Simulation summary

* monoclinic GaVO4 (gallium vanadium oxide) (C2/m, No. 12), (001) surface plane, t_film = 6.2 Å: r²SCAN+D3(BJ)-ATM surface energy σ 0.55 J/m2
* tetragonal BaPd2P4 (barium palladium phosphide) (I4/mmm, No. 139), (100) surface plane, t_film = 3.4 Å: DFT-r2SCAN surface energy σ 0.81 J/m2